First-principles data

We ran rev-vdW-DF2 on the (10-10) surface of PdHfSi in No. 189 (d_slab = 13.2 Å) and found that its mean density of states in a window of roughly ±0.2 eV centred on E_F is 0.347 states/eV per atom.
We ran r²SCAN+D4+SOC on the (10-10) surface of InAu2La in No. 194 (d_slab = 12.5 Å) (remark: doubtful: it includes the strain energy of another functional's geometry) and found that its surface energy γ is 1.27 J/m².